crystal, symmetry, theory, largest spin moment on one atom [μB], expt.
rutile iron(II) fluoride, "P42/mnm, no. 136", r2SCAN, 3.683, "ordered moment 4 μB (for Fe, 23 K)"
Cs2Sb2Fe2O7, P-3m1, PBE+U, 4.170, -